Compound  Case  Functional  Remark  ¹⁷O QCC (C_Q) [MHz]
amorphous InGaZnO4 of low density (5.24 g/cm³)  O atom (bonded to 4 In at 2.11 to 2.25 Å), defect-free, quenched sample 2  r²SCAN with semicore states  such values missed their lab check; a learned potential made the glass  -2.25